Ca2RhCuGa (Imm2) was studied in r2SCAN, where its absorption of a small sphere in water (400 to 700 nm) equals 23 μm²/μm³ and its absorption of a small sphere in water (700 to 1350 nm) equals 7.3 μm²/μm³. Zr2TiAs2 (P4/mbm, No. 127) was studied in r2SCAN, where its absorption of a small sphere in water (400 to 700 nm) equals 14 μm²/μm³ and its absorption of a small sphere in water (700 to 1350 nm) equals 6.4 μm²/μm³. Mg3Au2Zn (P4/mmm) was studied in r2SCAN, where its absorption of a small sphere in water (400 to 700 nm) equals 6.8 μm²/μm³ and its absorption of a small sphere in water (700 to 1350 nm) equals 1.5 μm²/μm³. HfTa14Nb (Cmmm, No. 65) was studied in r2SCAN, where its absorption of a small sphere in water (400 to 700 nm) equals 20 μm²/μm³ and its absorption of a small sphere in water (700 to 1350 nm) equals 3.2 μm²/μm³. Mg2Pd3Al2 (R-3m, No. 166) was studied in r2SCAN, where its absorption of a small sphere in water (400 to 700 nm) equals 30 μm²/μm³ and its absorption of a small sphere in water (700 to 1350 nm) equals 4.0 μm²/μm³. BaRhGe3 (I4mm) was studied in r2SCAN, where its absorption of a small sphere in water (400 to 700 nm) equals 18 μm²/μm³ and its absorption of a small sphere in water (700 to 1350 nm) equals 4.7 μm²/μm³. Within r2SCAN, LaMg4Ag (P-62m) is found to have an absorption of a small sphere in water (400 to 700 nm) of 23 μm²/μm³ and an absorption of a small sphere in water (700 to 1350 nm) of 4.6 μm²/μm³. Within r2SCAN, Ti6CO2 (Pnnm, No. 58) is found to have an absorption of a small sphere in water (400 to 700 nm) of 14 μm²/μm³ and an absorption of a small sphere in water (700 to 1350 nm) of 5.4 μm²/μm³. Within r2SCAN, ScAuZn (P-62m) is found to have an absorption of a small sphere in water (400 to 700 nm) of 19 μm²/μm³ and an absorption of a small sphere in water (700 to 1350 nm) of 5.4 μm²/μm³. ScZrCo2 (P4/mmm, No. 123) was studied in r2SCAN, where its absorption of a small sphere in water (400 to 700 nm) equals 10 μm²/μm³ and its absorption of a small sphere in water (700 to 1350 nm) equals 7.5 μm²/μm³. Within r2SCAN, La2RhIrGa4 (Amm2) is found to have an absorption of a small sphere in water (400 to 700 nm) of 16 μm²/μm³ and an absorption of a small sphere in water (700 to 1350 nm) of 5.5 μm²/μm³. Ti5AlSb2 (I4/mcm, No. 140) was studied in r2SCAN, where its absorption of a small sphere in water (400 to 700 nm) equals 16 μm²/μm³ and its absorption of a small sphere in water (700 to 1350 nm) equals 6.0 μm²/μm³.